First-principles data

With DFT (r2SCAN), we obtain for La_W in a-WN (mean across local environments, one per site) (remark: not checked against measurements; a learned potential made the glass; only 1 site gave a value; sites were chosen for an easy hop of the host's atom) a migration energy for exchange with a neighbouring W vacancy of 0.32 eV and an excess activation energy of vacancy-mediated hopping over W's own (hop barrier difference less vacancy binding) of -0.66 eV. With ωB97X-D3(BJ), we obtain for gaseous InMe3(OH2) (name: aquatrimethylindium) a zero point energy (ZPE) of 3.532 eV. Calculations on an O atom (bonded to 3 Ga at 1.85 to 1.97 Å) (the lower in coupling of 2 such) in a-Ga-Zn-O (cation ratio Ga:Zn = 5:1) (quenched sample no. 2, free of defects) with HSE06 on r²SCAN geometries (remark: such values missed their lab check; a learned potential made the glass) yield a nuclear quadrupole coupling constant C_Q of ¹⁷O of 5.94 MHz. With hybrid DFT (HSE06), we obtain for N at an interstitial site in 4H-SiC (energetically preferred configuration in each charge state) (remark: not checked against measurements) a (0/1-) acceptor level above the valence band of 2.00 eV, a linear pressure coefficient of ε(0/-1) − E_VBM of -4 meV/GPa and a d[EC − ε(0/-1)]/dP of 7 meV/GPa. With PBEsol with a finer k-mesh on r²SCAN+rVV10 geometries, we obtain for a tetragonal P4mm PbTiO3(001) ferroelectric capacitor with Pd(001) electrodes under short-circuit boundary conditions (16 cation planes thick, ending in TiO2 below and PbO above, fcc Pd strained to fit the film, abrupt single-domain model, polarized away from the top interface) (remark: the same calculation in HSE06 missed its lab check; carriers spilled into the film in r2SCAN+rVV10, so barriers and fields reflect a pinned band edge, not the interface) an electron barrier height for polarization directed away from the interface of 1.21 eV, an electron Schottky barrier height with polarization pointing toward the interface of -0.11 eV, a Φp (P pointing away from the interface) of 0.38 eV and a p-type SBH (polarization into the interface) of 1.70 eV. Calculations on one impact of a neutral 15 eV Ar atom on Si(100)-(2×1), with one F on each dimer atom (incident along the normal, aimed at a point 0.1 Å from the highest Si atom, on a line that passes 0.59 Å from F 1.5 Å above the top and 0.10 Å from Si at the top, slab at 0 K, depths below the host's highest atom, negative above it) with r²SCAN molecular dynamics (remark: one trajectory, not a mean) yield a distance between the projectile and the closest atom at time 59.1 fs of 2.30 Å, a distance between the projectile and the closest atom at time 99.9 fs of 2.76 Å, a distance between the projectile and the closest atom at time 142.4 fs of 3.04 Å, a distance between the projectile and the closest atom at time 184.4 fs of 2.76 Å, a distance between the projectile and the closest atom at time 253.4 fs of 3.21 Å and a distance between the projectile and the closest atom at time 286.4 fs of 3.59 Å. With HSE06 ΔSCF on r²SCAN+rVV10 geometries, we obtain for an N atom (bonded to 2 C, and to Hf of the surface) of intact adsorbed pyridine on hydroxylated monoclinic HfO2(-111), with 2.3 terminal OH and 2.3 bridging OH per nm² (coverage 0.76 per nm²) (remark: not checked against measurements) a core-level N 1s binding-energy shift (relative to N bonded to 2 C in gaseous pyridine) of 0.60 eV. Calculations on bis(ethylcyclopentadienyl)ruthenium adsorbed on a full inhibitor layer of butyltrihydroxysilane (bound by Si(nBu)(OH)3 + H* → SiC4H11O2* + H2O; 2.8 per nm²), less one molecule per cell, on amorphous SiO2 surface bearing 4.1 OH groups per nm² (1.45 nm² periodic slab, gas held at 10 Pa) with transition-state theory on optB88-vdW//r²SCAN+rVV10 (remark: not checked against measurements; one patch of a glass that a learned potential made; the slab has a lower form; with estimated vibrations) yield a log₁₀ of the equilibrium fractional surface coverage of the undissociated molecule at 250 °C, reactions excluded of -1.9.